Calculated properties

crystal  symmetry  theory  valence-band separation E_v1 − E_v2 [eV]
Ac₂PbBr₂  R3̄m  r2SCAN+rVV10  0.00